DFT results

r2SCAN meta-GGA run on NiTcF6 (#102) finished: E_form = -2.36 eV atom⁻¹
r2SCAN+rVV10 run on K3Cu8S8 (#12) finished: E_form = -0.58 eV atom⁻¹
DFT (PBE) run on δ′-LiAl3 (Pm-3m) finished: E_form = -0.10 eV atom⁻¹
r2SCAN meta-GGA run on Ag4Zr2Si3O12 (#167) finished: E_form = -2.38 eV atom⁻¹
r2SCAN meta-GGA run on HgSe (#79) finished: E_form = -0.18 eV atom⁻¹ [experimental value: HgSe (cubic, F-43m): formation enthalpy = -59 kJ/mol]
r2SCAN+rVV10 run on CsZn2Sb2 (#139) finished: E_form = -0.35 eV atom⁻¹
r2SCAN meta-GGA run on CuB5S4 (I-4) finished: E_form = -0.18 eV atom⁻¹
r2SCAN+U run on Li6CoCl8 (Fm-3m) finished: E_form = -1.86 eV atom⁻¹